First-principles data

gaseous [(TaF5)2]⁺, doublet, cation of: tantalum pentafluoride dimer | ωB97X-D3(BJ) | Ta-Ta distance: 3.380 Å | shortest Ta-F distance: 1.811 Å